Calculated properties

r2SCAN+rVV10 run on clean Ge(001)-(2×1), reaction Si3H8(g) → Si3H7* + H* (dissociative adsorption) at the two atoms of one dimer (bare Ge and bare Ge), 2.56 nm² supercell finished: d(Si–Ge) at the TS (bond formed) = 2.80 Å, d(H–Ge) at the TS (bond formed) = 1.71 Å, TS bond length of the Si–H bond that is cleaved = 1.73 Å, lower-bound estimate of the transition structure's imaginary frequency = 184 cm⁻¹